Computed values

wurtzite gallium nitride, Cr replacing Ga, charge 0, spin 3/2, about C1 symmetry, nucleus: Cr with 4 N at 1.95 to 1.99 Å, part of the defect and with the most spin by r2SCAN on HSE06 geometries (remark: not checked against measurements) => ⁵³Cr quadrupole coupling constant -24.9 MHz